Calculated properties

DFT-PBE run on NbGa5 (P4/mmm) finished: mean atomic volume = 17.4 Å^3/atom